Calculated properties

r²SCAN+rVV10 gives BrCl₅Na₂ (R-3m) a density of 2.57 g/cm³ and a cohesive energy (E_coh) of 2.29 eV/atom.
r²SCAN+rVV10 predicts that GeNiSe (Pmn2₁) has a density of 7.05 g/cm³, a cohesive energy (E_coh) of 4.23 eV/atom and a density of states at the Fermi level of 0.254 per eV per atom.
In the lab, HgSiTe4Tl2 (I-42m) shows a density of 7.687 g/cm³ (tetragonal, X-ray density). r²SCAN+rVV10 gives HgSiTe₄Tl₂ (I-42m) a density of 7.58 g/cm³, a signed distance to the hull of all other phases (positive above) of -26 meV/atom and a cohesive energy (E_coh) of 2.79 eV/atom.
r2SCAN predicts that Al₃LaS₆ (R3) has a density of 3.05 g/cm³, a signed distance to the hull of all other phases (positive above) of 83 meV/atom and a cohesive energy (E_coh) of 4.75 eV/atom.
r²SCAN+rVV10 gives AuCaClS (Cmme) a density of 5.75 g/cm³ and a cohesive energy (E_coh) of 4.16 eV/atom.
r²SCAN+rVV10 predicts that BrIIn₂ (P4/mmm) has a density of 5.49 g/cm³, a signed distance to the hull of all other phases (positive above) of 57 meV/atom and a cohesive energy (E_coh) of 2.63 eV/atom.
In the lab, CaBr2 (Pnnm) shows a density of 3.353 g/cm³ (given as specific gravity) and a cohesive energy of 3.76 eV per atom (heats of formation). r²SCAN+rVV10 gives CaCl2-type calcium dibromide a density of 3.44 g/cm³, a signed distance to the hull of all other phases (positive above) of 6 meV/atom and a cohesive energy (E_coh) of 4.02 eV/atom.
r2SCAN gives PPtTh (P-6m2) a density of 12.40 g/cm³, a signed distance to the hull of all other phases (positive above) of -43 meV/atom, a cohesive energy (E_coh) of 6.48 eV/atom and a density of states at the Fermi level of 0.68 per eV per atom.
PBEsol gives AcGe₂PdSi (I4mm) a density of 8.46 g/cm³ and a density of states at the Fermi level of 0.24 per eV per atom.
r2SCAN gives CuGeO₇Y₃ (P6₃) a density of 5.84 g/cm³ and a cohesive energy (E_coh) of 6.23 eV/atom.
r2SCAN gives Ga₂Ir₃La (P6/mmm) a density of 13.40 g/cm³, a signed distance to the hull of all other phases (positive above) of -41 meV/atom, a cohesive energy (E_coh) of 5.91 eV/atom and a density of states at the Fermi level of 0.56 per eV per atom.
r2SCAN predicts that BeF₆Hf (Cmcm) has a density of 4.53 g/cm³, a signed distance to the hull of all other phases (positive above) of 17 meV/atom and a cohesive energy (E_coh) of 5.77 eV/atom.